Computed values

β2 phase of the otherwise clean GaAs(001)-(2×4) surface, reaction SiH3* → SiH2* + H* (decomposition of an adsorbed fragment; the group's H moves to a surface As atom that is three or more bonds from its site, and its Si atom bonds to a surface Ga atom that is two bonds from its site) at a threefold atom at the trench's edge and the dimer atom that it bears (Ga-SiH3 and As-H), 2.55 nm² simulation cell by transition-state theory on RPBE//r2SCAN+rVV10 (remark: r2SCAN+rVV10 missed its lab check on barriers) -> log₁₀ of the first-order rate constant for barrier crossing at 400 °C, in s⁻¹ 0.0, log₁₀ of the first-order rate constant for barrier crossing at 550 °C, in s⁻¹ 2.2, log₁₀ of the first-order rate constant for barrier crossing at 700 °C, in s⁻¹ 3.8
GaN, silicon–iron complex (SiGa–FeGa), charge 0, C1 symmetry, local vibrational mode: the 4th highest of 8, mainly a stretch of N-Si by DFT (r2SCAN) (remark: may lie within the host's longitudinal optical band) -> harmonic frequency ω 758 1/cm, harmonic wavenumber for ²⁸Si → ³⁰Si isotopic substitution at the Si atom of the defect 754 1/cm
a-In-Zn-O (cation ratio In:Zn = 1:5), O atom (neighbours Zn at 1.89 Å (which has 4 O), Zn at 1.96 Å (4 O), Zn at 2.00 Å (5 O), Zn at 2.18 Å (5 O)), pristine, quenched model 4, 1 eV broadening, energies calibrated against the measured ZnO peak by LAK with a full core hole on r2SCAN geometries (remark: not checked against measurements; a learned potential made the glass) -> absolute height of the 1st of 3 peaks in the oxygen K-edge absorption spectrum 0.94 Mb, O K-edge absorption cross section at the 2nd of 3 peaks 0.91 Mb, O K-edge absorption cross section at the 3rd of 3 peaks 0.41 Mb
monoclinic HfO2, hydrogen–tin complex (H_i–Sn_Hf), total magnetic moment 0 μB for q = +1 and 1 μB for q = 0 by hybrid DFT (HSE06) (remark: one charge is never the lowest (negative U); such energies were too low in their lab check) -> vertical emission energy for recombination of a conduction band electron with the defect in charge state +1 0.13 eV, optical ionization energy (vertical) for electron detrapping from charge 0 2.62 eV
elementary step Mo(C6H6)2(NH3)* → Mo(C6H6)(NH3)* + C6H6* on the Mo/N termination of β-Mo2N(001) by RPBE//rev-vdW-DF2 (remark: this method puts whole depositions too far uphill; an adsorbate's ring lies on the surface, and has nearly left its metal; close to its periodic image, so may depend on the cell's size) -> reaction energy with each species adsorbed separately -0.55 eV
amorphous In-Ga-Zn oxide (In:Ga:Zn = 2:1:3), O atom (bonded to 2 In and 1 Ga; 2.94 Å from the defect) at an O vacancy (charge +2; the missing O was bonded to 1 In and 3 Zn; nearest metals Zn at 1.9 Å, Zn at 2.1 Å, In at 2.5 Å, Zn at 2.6 Å and Zn at 3.1 Å) by DFT (r2SCAN) (remark: such values missed their lab check; a learned potential made the glass) -> ¹⁷O C_Q 5.41 MHz, EFG asymmetry parameter η 0.48
(001)-oriented tetragonal P4mm PbTiO3 sandwiched between SrO-terminated SrRuO3(001) (bottom) and Ag(001) (top), with the electrodes shorted, 17 cation planes thick, ending in TiO2, cubic perovskite SrRuO3 and fcc Ag strained to fit the film, abrupt single-domain model, polarized away from the top interface, reached by spontaneous reversal from the opposite polarity, planes counted from the interface that the polarization points away from by r2SCAN+rVV10 (remark: not checked against measurements; the top electrode is strained by up to 5.0%) -> mean net Bader charge on the cations of cation layer 7 2.31 e, mean net Bader charge on the cations of cation layer 8 1.43 e, mean net Bader charge on the cations of cation layer 9 2.31 e, mean net Bader charge on the cations of cation layer 10 1.43 e, mean net Bader charge on the cations of cation layer 11 2.31 e, mean net Bader charge on the cations of cation layer 12 1.43 e
OH-terminated α-cristobalite SiO2(101) with 4.9 single Si-OH groups per nm², band of the bend of OH bonded to Si (mixed with the Si-O stretch of OH bonded to Si; motion of the slab's own bonds; the higher in wavenumber of 2 such; 2 modes per cell) at the reacting site after the step O-SiMe3* + AlCl3 → O-AlCl2* + SiMe3Cl (earlier: SiMe3(NMe2) binds at O-H and loses NMe2 as HNMe2), slab model with a cell area of 1.6 nm² by r2SCAN+rVV10 (remark: such values missed their lab check in r2SCAN+rVV10; the product may have lower forms) -> harmonic vibrational frequency (intensity-weighted average) 981 1/cm
a-InGaZnO (In:Ga:Zn = 3:1:1), In atom (bonded to 5 O at 2.04 to 2.24 Å), defect-free quenched configuration #5 by LAK on r2SCAN geometries (remark: such values missed their lab check, which had only other elements; a learned potential made the glass) -> ¹¹⁵In C_Q 166 MHz
Cl-Si(100) surface (2×1, 1 Cl on each dimer atom), etch step Cl(g) → Cl (on the site's own Si and its neighbour Si), with the surface's Si-Si (the named bond) parted (the first reaction of Cl• near the Si-Si dimer bond of (*Si)2(*SiCl)SiCl; doped with As; As in place of a subsurface Si, two bonds from the site), lateral cell size: 1.18 nm² by r2SCAN+rVV10 (remark: for very heavy doping, and the dopant's effect is uncertain by about 0.1 eV) -> Si–Cl distance of the newly created bond at the product geometry 2.62 angstrom
a-InGaZnO (In:Ga:Zn = 1:1:4), Zn atom (bonded to 4 O; 3.91 Å from the defect) at an O vacancy holding one H (charge -1; as H on metal; the missing O was bonded to 1 In and 2 Zn; nearest metals Zn at 1.6 Å, Zn at 1.8 Å, In at 1.8 Å, Zn at 2.8 Å and In at 2.9 Å) by DFT (r2SCAN) (remark: such values missed their lab check; a learned potential made the glass; metals trap two of the electrons, and in HSE06 such forms are almost never as stable as charge +1) -> C_Q (e²qQ/h) of ⁶⁷Zn -12.7 MHz, EFG asymmetry parameter η 0.83
3C-SiC in F-43m, phosphorus–carbon complex (PSi–CSi), 3C polytype, charge +1, Cs symmetry, local vibrational mode: the 6th highest of 6, mainly a stretch of C-C, in a phonon gap by DFT (r2SCAN) (remark: its lab check passed, but had no case like this) -> harmonic frequency ω 682 1/cm, harmonic vibrational wavenumber after ¹²C → ¹³C isotopic substitution of the defect's C 680 1/cm, wavenumber ν̃ in the harmonic approximation (C-13 replacing one C-12 atom 1.69 Å away from the defect's C) 668 1/cm